## the aqueous oxidation of the Ga-As bond of Ga(OH)2(H2O)-AsH2 (a cluster model of GaAs) by HO2⁻, 3 further explicit waters, etchant at 1 mol/L, multistep oxidation
PBE0-D3(BJ)/SMD//B3LYP-D4 results
remark: this method missed its lab check; the metal has fewer neighbors than in many solids, so may react far more easily than its film; the metal may hold too few waters; ωB97M-V's barriers on metals are below measured ones
Gibbs free energy of activation ΔG‡ at 25 °C for the greatest climb from the reactants or any previously reached minimum (whether or not on the path): 84.9 kJ mol⁻¹
per-bond log10 TST rate (rate in s⁻¹) for 1 M etchant at T = 25 °C: -2.1

## aqueous wet-etch step in which two HF together break the Si-O bond of the SiO2 model Si(OSiH3)(OH)2-OH, reactants plus 3 explicit H2O, preformed etchant complex conc. 1 M, associative mechanism
DLPNO-CCSD(T)/CBS//B3LYP-D4 plus ωB97M-V/SMD solvation results
remark: this method missed its lab check
Gibbs energy of activation at 25 °C taken as the largest increase from the reactants or any preceding minimum: 66.7 kJ mol⁻¹
lg(k/s⁻¹) per bond from Eyring theory at 25 °C and c(preassociated etchant) = 1 mol/L: 1.1